DFT results

When AuCu3F8 [P-1] is calculated with r2SCAN meta-GGA, the bulk/shear modulus ratio is 1.89, the longitudinal elastic wave velocity (vl) is 2.85 km/s, the vt is 1.59 km/s, the mean sound velocity vm is 1.77 km/s, the Debye temperature is 222 K and the minimum phonon thermal conductivity is 0.59 W m⁻¹ K⁻¹.